DFT results

rev-vdW-DF2 predicts that Sn4S2OSe3Te2 (Pm, No. 6) (+1.6% biaxial strain in the (001) plane) has a volume per atom of 25.7 Å³ per atom.